According to DFT-r2SCAN, an O atom (bonded to 2 Ga and 1 Zn at 1.84 to 1.91 Å) in InGaZnO4 (amorphous, quench rate = 270 K/ps) (defect-free, quenched sample 3) (remark: such values missed their lab check; a learned potential made the glass) has a quadrupole coupling C_Q of ¹⁷O of 4.63 MHz and a field-gradient asymmetry η of 0.16.